First-principles data

With r²SCAN, we obtain for GaAs doped to 10^19.3 cm⁻³ with zinc and grown at 1000 °C with the anion chemical potential a fraction 0.68 of the way from the anion-poor to the anion-rich limit (remark: in holes, at the solubility limit) a log10 of the doping limit per cm³ of 20.82. With HSE06 (33% exact exchange in cubic BN) defect energies in mass action, we obtain for BP, doped with 10^19.9 cm⁻³ Si, grown at 1100 °C with anion share 0 (remark: in holes, at the solubility limit) a log10 of the doping limit per cm³ of 18.62.